{"formula": "NaCdSb", "sg": "#129", "case": "neutral Cd-on-Sb antisite defect, 24-atom cell, from the pure elements", "xc": "r2SCAN+D3(BJ)", "remark": "doubtful: it includes the strain energy of another functional's geometry", "E_f [eV]": 1.66}